crystal; symmetry; case; functional; remark; result
Sr4RhAg2; -; (110) film, ~13 Å thick, indexed on the ordered crystal's axes, outermost Sr replaced by Na; LDA; -; work function φ 2.30 eV
(001)-oriented orthorhombic Ti6CO2 surface; Pnnm, orthorhombic; film thickness 4.4 Å; HSE06; doubtful: it includes the strain energy of another functional's geometry; surface energy 2.01 J m⁻²